Calculations on Ge substituting for Si in a sheet of SiP (1 in 32) with r2SCAN+rVV10 yield a conduction band minimum below the vacuum level of 4.5 eV. Calculations on tetragonal As4 Ga1 In4 N1(100) surface in I-4, no. 82 (4.5 Å slab) with HSE03 yield a conduction band minimum below the vacuum level of 4.4 eV. With r2SCAN+rVV10, we obtain for the (010) surface of Ag2CrGaF8 in Cmmm (7.6 Å film) a conduction band minimum below the vacuum level of 4.5 eV. With LDA, we obtain for a two-dimensional structure of monoclinic Nb2 Pt1 S10 Sn2 in Cm, no. 8 (number of layers: 1) a conduction band minimum below the vacuum level of 5.9 eV. With HSEsol, we obtain for the (100) surface of In2GaAl2Sb5 in I-4m2 (6.7 Å film) a conduction band minimum below the vacuum level of 4.5 eV. Calculations on a Sb_Mo center (8-fold site) in a sheet of Mo1 S1 Te1 (1 out of 12) with r2SCAN+rVV10 yield a conduction band minimum below the vacuum level of 5.0 eV. With HSE06, we obtain for the (010) surface of orthorhombic dicalcium manganate (Ca₂MnO₄) in Pbam, no. 55 (13.9 Å slab) a conduction band minimum below the vacuum level of 2.6 eV. With PBEsol, we obtain for a two-dimensional structure of tetragonal I2 O2 Sr2 Zn1 in I4/mmm, no. 139 (number of layers: 1) a conduction band minimum below the vacuum level of 3.6 eV. With r2SCAN, we obtain for a two-dimensional structure of monoclinic Re1 S6 Ta1 W1 in Cm, no. 8 (2L) (remark: doubtful) a conduction band minimum below the vacuum level of 4.5 eV. Calculations on monoclinic Al1 As1 Ga2 Te3(010) surface in Cm, no. 8 (10.2 Å slab) with r2SCAN yield a conduction band minimum below the vacuum level of 4.1 eV. Calculations on the (010) surface of K2PbSeTe in P21/m (9.0 Å film) with PBEsol yield a conduction band minimum below the vacuum level of 2.0 eV. Calculations on tetragonal Cd5 Se3 Te2(100) surface in I-4m2, no. 119 (6.6 Å slab) with HISS yield a conduction band minimum below the vacuum level of 3.7 eV. Calculations on trigonal Bi1 Cl6 Cs1 Mn1(11-20) surface in P312, no. 149 (3.4 Å slab) with PBEsol yield a conduction band minimum below the vacuum level of 3.9 eV. Calculations on the (001) surface of LaVO4 in I41/a (5.9 Å film) with HISS yield a conduction band minimum below the vacuum level of 2.8 eV. Calculations on the (010) surface of RbNa4I5 in C2/m (4.6 Å film) with r2SCAN yield a conduction band minimum below the vacuum level of 1.6 eV. Calculations on monoclinic Ba1 O3 Pd1(100) surface in C2/m, no. 12 (9.7 Å slab) with HISS yield a conduction band minimum below the vacuum level of 1.5 eV. Calculations on a V_Se⁰ center (site 1 of 2) in a sheet of Se4 Te2 Zr3 (27-atom supercell) with HSE06 yield a conduction band minimum below the vacuum level of 4.6 eV. With HSE06, we obtain for a slab cut parallel to the (101) plane of Ca3 N6 W2 (about 8 Å thick, orientation given in the ordered crystal's axes, with phosphorus in place of the outermost nitrogen) a conduction band minimum below the vacuum level of 4.1 eV. Calculations on a two-dimensional structure of monoclinic Cl1 Cu1 Se1 Te1 in P2₁/c, no. 14 (number of layers: 1) with LDA yield a conduction band minimum below the vacuum level of 4.2 eV. With HSE06, we obtain for the (100) surface of Hg2ZnTe3 in I-4m2 (4.5 Å film) a conduction band minimum below the vacuum level of 3.4 eV. With HSE06+D3(BJ), we obtain for a sheet of Hf3TiS3Se5 in Pm (2 layers) a conduction band minimum below the vacuum level of 5.2 eV. With HSE12, we obtain for monoclinic Ag1 F6 Fe1 K1(100) surface in C2, no. 5 (8.8 Å slab) a conduction band minimum below the vacuum level of 6.4 eV. With HSE06, we obtain for wolframite-type gallium tantalate(001) surface in P2/c, no. 13 (12.4 Å slab) a conduction band minimum below the vacuum level of 3.3 eV. With PBEsol, we obtain for a (10-10) film of MgCd2S3 (about 10 Å thick ({211} on the underlying cubic axes), with Mn for the outermost Cd) a conduction band minimum below the vacuum level of 4.5 eV. Calculations on the (001) surface of YScO3 in Pnma (10.8 Å film) with TM yield a conduction band minimum below the vacuum level of 2.2 eV. Calculations on a two-dimensional structure of Bi1 Sb1 Se1 Te2 with r2SCAN yield a conduction band minimum below the vacuum level of 4.4 eV. With LDA, we obtain for the (11-20) surface of RuTlF6 in R-3m (11.5 Å film) a conduction band minimum below the vacuum level of 7.3 eV. Calculations on a slab cut parallel to the (100) plane of Pt1 S1 Si1 (thickness ≈ 9 Å, O substituted for the outermost S) with N12-SX yield a conduction band minimum below the vacuum level of 4.6 eV. Calculations on monoclinic Sn1 Te4 Y2(001) surface in C2/m, no. 12 (13.5 Å slab) with PBEsol yield a conduction band minimum below the vacuum level of 4.5 eV. With LAK, we obtain for a S_W⁰ center (6-fold site) in a sheet of S1 Te1 W1 (36-atom supercell) a conduction band minimum below the vacuum level of 4.1 eV. Calculations on the (110) surface of tetragonal yttrium tantalate (YTaO₄) in I4₁md, no. 109 (12.2 Å slab) with vdW-DF-cx yield a conduction band minimum below the vacuum level of 3.3 eV. Calculations on orthorhombic Br3 In1 Mg1(001) surface in Pnma, no. 62 (7.6 Å slab) with HSE06@PBE yield a conduction band minimum below the vacuum level of 2.8 eV.